DFT results

When an O atom (bonded to 4 In; 3.85 Å from the defect) at interstitial H (charge +1; as a hydroxyl; nearest metals In at 2.5 Å, In at 2.6 Å, In at 2.7 Å, In at 2.8 Å and In at 3.0 Å) in non-crystalline In<sub>2</sub>O<sub>3</sub> is calculated with HSE06 on r2SCAN geometries (remark: such values missed their lab check; a learned potential made the glass; the sign means little, as η is near 1), the quadrupole coupling C_Q of ¹⁷O is -1.64 MHz.